Calculations on P on N's site in wurtzite GaN (P63mc) (charge +1, spin 1/2, about C1 symmetry, nucleus: P with 4 Ga at 2.23 to 2.29 Å, part of the defect and with the most spin) with DFT-HSE06 (remark: the isotropic part lacks core polarization) yield a smallest-magnitude principal value of the ³¹P hyperfine tensor of -119 MHz, a ³¹P principal hyperfine coupling constant (intermediate in magnitude) of -122 MHz and a largest-magnitude eigenvalue of A(³¹P) of 327 MHz.
Calculations on the dissociation of adsorbed Al(CH3CH(CH2)CH3)F2 into adsorbed AlF2 and adsorbed CH3CH(CH2)CH3 on Al/Co-terminated CoAl(110) with rev-vdW-DF2 (remark: this method missed its lab check; an earlier saddle may be higher; no saddle was found on the path) yield a maximum energy along the proposed reaction path, relative to the adsorbed reactant of 0.12 eV and a maximum energy along the proposed reaction path, relative to the gas-phase reactant of -1.78 eV.
Calculations on S substituting for Al at the coincidence interface of Al-terminated θ-CuAl2(001) with Ti(0001) (1 solute per 1.08 nm², 3:15 surface unit cell match, twist angle 15°, Ti strain 0.1% and -3.6%) with DFT-r2SCAN (remark: not checked against measurements; an idealized interface, with no sites tried inside the Ti; the partner has distorted; a lower, rearranged form isn't counted; the host has moments that may be an artifact; the interface was relaxed in a higher electronic state; the conductor would break within itself first) yield an EFS^seg, bulk CuAl2 substitutional site to CuAl2 fracture surface (negative if bound) of -2.02 eV.
Calculations on the initial uptake of MoO2Cl2 after the inhibitor butanal (100 Pa; a full layer wherever it stays) on bare Mo(110) against ZrO2(-111) (monoclinic, hydroxylated, 4.5 bridging OH per nm²) (at 10 Pa precursor) with transition-state theory on rev-vdW-DF2//r2SCAN+rVV10 (no better than guessing on published processes) (remark: this method missed its lab check on sticking probabilities; first steps on ideal surfaces, not a film's selectivity; the limits are for a further step that takes 1 s or no time; this approach missed its lab check on selectivity; uptake on Mo(110) is rough; uptake on ZrO2 is rough) yield a lower limit of the common logarithm of the Mo(110)-to-ZrO2 uptake-rate ratio at 550 °C of -11.9 and an upper limit of log10 of the uptake rate on Mo(110) over that on ZrO2 at 550 °C of -10.3.